First-principles data

AM05 gives FeSc2Mg (space group P4/mmm) (biaxially strained by +2% in the (001) plane) (remark: doubtful) a mean Fermi velocity of 3.090 10⁵ m/s and an energy relative to the unstrained cell of 6.518 meV/atom. r2SCAN+D3(BJ)-ATM predicts that V3Te (space group I-42m) has a volume of 15.4 Å³ per atom. hybrid DFT (HSE06) predicts that Ta4RhFe3 (space group P4/mmm) (+1.5% shear strain between [100] and [001]) has a calculated band gap of 0.00 eV. PET-MAD-S 1.6+D3(BJ) (machine-learned potential) predicts that Al5InP6 (space group C222) (biaxially strained by -1.5% in the (001) plane) has an energy relative to the unstrained cell of 3.455 meV/atom and a mean in-plane stress, positive in tension of -1.825 GPa.